DFT results

Crystal; Space group; Case; Theory; Remark; Result
4H-SiC(112̄0):H surface; -; neutral Ga atom on Si's site, 1.07 nm² cell; r2SCAN+rVV10; its k-points omit Γ, so the gap may be too wide; "calculated gap of the thin slab with its surface states (with Ga in the third atomic layer) 0.15 eV; calculated gap of the thin slab with its surface states (with Ga in the fourth atomic layer) 0.14 eV"
CoAl; Pm-3m; in compression along [110], other stresses relaxed; GGA-PBEsol; not checked against measurements; "ideal strength in compression (first peak of true stress vs. strain) 27.9 GPa; compressive strain (L0 − L)/L0 at the stress peak 12 %"
W(110) with O occupying threefold hollows at half-monolayer coverage, (2×1); -; band of the antisymmetric C-H stretch of CH3 bonded to Si (6 modes per cell) at the reacting site after the step SiMe3(NMe2) → SiMe3* + NMe2*, 1.1 nm² cell; GGA-PBEsol; "such values missed their lab check in r2SCAN+rVV10; the product may have lower forms"; intensity-weighted band center in the harmonic approximation 3031 cm^-1
interstitial H near the interface of Si3N4 on the polar faces of GaN; -; 4.9 Å into the GaN from interface 2, the N face, (000-1), of GaN against Si3N4, bonded to 1 N at charge +1, bonded to 3 Ga at charge -1; HSE; "one site in one model; one charge is only metastable; this method missed its lab check"; "Et − Ev (+1/0), GaN 4.46 eV; trap level (+1/0) below EC of GaN -1.25 eV; thermodynamic charge-state transition energy (+1/0) measured from the valence band top of amorphous Si₃N₄ 4.21 eV; (+1/0) charge transition level below the CBM of amorphous Si₃N₄ 0.24 eV; Et − Ev (+1/-1), GaN 3.23 eV; trap level (+1/-1) below EC of GaN -0.02 eV"
aqueous-phase dissociation according to [Bi(C₂O₄)(H₂O)₆]⁺ ⇄ H⁺ + [Bi(C₂O₄)(OH)(H₂O)₃] + 2 H₂O; -; ligand, in any protonation state: oxalate; ωB97M-V/SMD//B3LYP-D4 with no outer waters and a literature proton hydration energy; "this method missed its lab check; the method's mean absolute error on like measurements is 4.1 log units"; "acid dissociation exponent at 25 °C -2.2; standard molar Gibbs energy of reaction at 25 °C -12.6 kJ mol⁻¹"
wurtzite GaN; P6₃mc; Cd_{Ga}–Zn_{Ga} center, charge 0, spin 1, about C1 symmetry, nucleus: Ga with 4 N at 1.90 to 1.95 Å, 3.36 Å from the atom with the most spin; HSE; the isotropic part lacks core polarization; "⁶⁹Ga A-tensor eigenvalue of least magnitude -44.2 MHz; ⁶⁹Ga A-tensor eigenvalue of intermediate magnitude -46.5 MHz; largest-magnitude principal value of the ⁶⁹Ga hyperfine tensor -47.0 MHz"
I-Si(100) surface (2×1, 1 I on each dimer atom); -; etch step (*Si)2(*SiI)SiI + H(g) → Si-H-Si, with the radical bridging the two atoms whose bond has parted (H• breaking the Si-Si back bond), 1.18 nm² cell; r2SCAN+rVV10; "includes the strain of a crowded layer; its k-points omit Γ, so the gap may be too wide"; "highest occupied level of the slab relative to the vacuum level before reaction -5.53 eV; slab LUMO energy vs. vacuum before the reaction step -4.13 eV; E_HOMO − E_vac of the slab (after the step, any gaseous product desorbed) -4.63 eV; bottom of the slab's unoccupied states relative to vacuum at the end of the step, with any evolved gas removed -4.23 eV"
PbF₂ (β polymorph), (111) surface; -; reaction Pb* + 2 F* + 2 Si(CH3)3(OCH3)(g) → Pb vacancy + Pb(OCH3)2(g) + 2 SiF(CH3)3(g) at a top Pb atom (originally bonded to 7 F), 1.35 nm² cell; HSE06-D3(BJ)//r2SCAN+rVV10; "r2SCAN+rVV10 missed its lab check on which materials etch; may include a rearrangement of the surface; the vacancy's form may be peculiar to r2SCAN+rVV10"; ΔE_overall per atom removed 3.15 eV
reactant complex of the gas-phase oxidative addition Rh(acac) + H2S → RhH(acac)(SH); -; "triplet; acac: acetylacetonate"; ωB97X-D3(BJ); -; "Hirshfeld group charge Q of the atoms originating from the first reactant -0.15 e; total spin population on the atoms of the first reactant 1.95"
zinc-blende InP; -; O_{P}–Si_{In} center, charge 0, Cs symmetry, local vibrational mode: the 3rd highest of 8; r²SCAN; -; "ν_harm 401 cm^-1; harmonic vibrational frequency (64-site supercell, single k-point) 399 cm^-1; harmonic vibrational frequency with ¹⁸O substituted for ¹⁶O at the defect O atom 400 cm^-1; harmonic frequency with the defect's ²⁸Si replaced by ³⁰Si 395 cm^-1"
amorphous Si3N4 with 4.3 NH2 and 4.3 NH per nm²; -; band of the symmetric Si-C stretch of CH3 bonded to Si (one mode per cell) at the reacting site after the step N-H* + SiMe3(NMe2) → N-SiMe3* + HNMe2, 1.2 nm² cell; rev-vdW-DF2; "not checked against measurements; one small patch, and a learned potential made the glass; the product may have lower forms; less sure, as it couples to atoms that were held"; out-of-plane IR intensity per cell 0.3 km/mol
Co(acac)2 adsorbed on Si-terminated CoSi2(111) precovered with 4.7 I per nm²; -; 1.49 nm² cell, acac: acetylacetonate; RPBE//rev-vdW-DF2; "the same calculation in rev-vdW-DF2 missed its lab check on clean surfaces; it binds differently on the clean surface"; ΔE_ads relative to the clean surface (positive = weaker adsorption) -0.14 eV